First-principles data

MACE-MPA-0 (machine-learned potential) predicts that KNbSe<sub>3</sub> (space group R3m, No. 160) has a formation energy of -0.80 eV/atom.

GGA-PBE gives MoN<sub>2</sub>Ti (space group P4/mmm, No. 123) (remark: doubtful: it includes the strain energy of another functional's geometry) a formation energy of -0.88 eV/atom.

GGA-PBE predicts that AlGa<sub>2</sub>P<sub>2</sub>Sb (space group P3m1, No. 156) has a formation energy of -0.27 eV/atom.

DFT-LDA predicts that CuSnZnO3 (space group P4mm) (remark: doubtful: it relaxed to a cell whose proportions differ from the given one's by over 8%) has a formation energy of -1.20 eV/atom.